Calculated properties

1. CH3CHOH adsorbed on Mo(110): rev-vdW-DF2 intramolecular O–H bond length of the adsorbed species 0.98 Å
2. CH3C(CH)OH adsorbed on Al/Co-terminated CoAl(110): rev-vdW-DF2 intramolecular O–H bond length of the adsorbed species 0.99 Å
3. CHOH adsorbed on Al-terminated γ-TiAl(110): rev-vdW-DF2 (remark: some starts fell apart, so it may be short-lived) intramolecular O–H bond length of the adsorbed species 0.98 Å
4. CH2CHOH adsorbate on Ru(0001): rev-vdW-DF2 intramolecular O–H bond length of the adsorbed species 0.98 Å